Calculated properties

Sc3CoNi8 (R3m, rhombohedral) / r²SCAN / Co-site V_zz 0.30 ×10²¹ V/m² / cobalt electric field gradient (EFG) asymmetry parameter 0.00 / absolute value of eQV_zz/h at the cobalt nucleus 3.01 MHz / highest ν_NQR(Co) 0.644 MHz